According to PBEsol on HSE06 geometries, the C–C complex (C_i–C_i) in Si (Q = -1, S = 1/2, point group ~Cs) has a total carbon spin population of 0.37 electrons and a total silicon spin population of 0.63 electrons.
At the HSE06 level, the N–O complex (N_i–O_i) in 4H-SiC (4H phase, +2 charge state, spin-1/2 state, near-Cs symmetry) shows a total carbon spin population of 0.43 electrons, a total nitrogen spin population of 0.35 electrons, a total oxygen spin population of 0.01 electrons and a total silicon spin population of 0.20 electrons.
According to DD-PBE0 on HSE06 geometries, the C–Cu complex (C_Si–Cu_i) in α-quartz SiO2 (q = 0, S = 1/2, approximately C2 symmetry) has a total carbon spin population of 0.13 electrons, a total copper spin population of 0.73 electrons, a total oxygen spin population of 0.14 electrons and a total silicon spin population of 0.01 electrons.
At the HSE06 level, the C–Si complex (C_O–Si_Hf) in monoclinic HfO2 in No. 14 (net charge +3, electron spin 1/2, host O site with 3 bonds to Hf averaging 2.08 Å, symmetry close to C1) shows a total carbon spin population of 0.57 electrons, a total hafnium spin population of 0.11 electrons, a total oxygen spin population of 0.30 electrons and a total silicon spin population of 0.03 electrons.
At the PBEsol on HSE06 geometries level, a Cu substitutional (Cu_C) in diamond (C) (spin-3/2 center with charge 0 and near-T_d symmetry) shows a total carbon spin population of 2.30 electrons and a total copper spin population of 0.70 electrons.
At the PBEsol on HSE06 geometries level, the C–vacancy complex (C_N–Va_N) in sinoite (Si2N2O) (q = -1, S = 1/2, approximately C1 symmetry) shows a total carbon spin population of 0.00 electrons, a total nitrogen spin population of 0.21 electrons, a total oxygen spin population of 0.07 electrons and a total silicon spin population of 0.72 electrons.
According to PBEsol on HSE06 geometries, C on O's site in HfZrO4 in Pc (polar orthorhombic phase, Hf and Zr in alternate (001) planes, charge +3, spin 1/2, on the O site with 2 Hf and 2 Zr at a mean 2.19 Å, about C1 symmetry) has a total carbon spin population of 0.51 electrons, a total hafnium spin population of 0.10 electrons, a total oxygen spin population of 0.29 electrons and a total zirconium spin population of 0.11 electrons.
According to DD-PBE0 on HSE06 geometries, the C–H complex (C_O–H_i) in monoclinic ZrO2 in No. 14 (net charge 0, electron spin 1/2, host O site with 3 bonds to Zr averaging 2.09 Å, symmetry close to C1) (remark: this charge is never the stable one) has a total carbon spin population of 0.68 electrons, a total hydrogen spin population of 0.06 electrons, a total oxygen spin population of 0.18 electrons and a total zirconium spin population of 0.08 electrons.
At the r2SCAN on HSE06 geometries level, a C substitutional on O (C_O) in MgO (q = -1, S = 1/2, approximately D_3d symmetry) shows a total carbon spin population of 0.70 electrons, a total magnesium spin population of 0.16 electrons and a total oxygen spin population of 0.14 electrons.
At the PBEsol on HSE06 geometries level, the C–H complex (C_N–H_i) in β-Si3N4 (q = -1, S = 1/2, 3-fold coordinated N site with a mean Si–N distance of 1.74 Å, approximate Cs symmetry) (remark: this charge is never the stable one) shows a total carbon spin population of 0.02 electrons, a total hydrogen spin population of 0.01 electrons, a total nitrogen spin population of 0.36 electrons and a total silicon spin population of 0.61 electrons.
According to r2SCAN on HSE06 geometries, the C–H complex (C_Si–H_i) in zinc-blende SiGe in No. 216 (ordered alloy, q = 0, S = 1/2, approximately C_3v symmetry) has a total carbon spin population of 0.07 electrons, a total germanium spin population of 0.61 electrons, a total hydrogen spin population of 0.12 electrons and a total silicon spin population of 0.20 electrons.
According to DD-PBE0 on HSE06 geometries, the C–vacancy complex (C_O–Va_O) in beta-Ga2O3 in No. 12 (+1 charge state, S = 1/2, on a 3-fold coordinated O site (mean O–Ga distance 1.91 Å) and a 4-fold one (mean O–Ga distance 2.01 Å), near-Cs symmetry) (remark: this charge is never the stable one) has a total carbon spin population of 0.83 electrons, a total gallium spin population of 0.03 electrons and a total oxygen spin population of 0.13 electrons.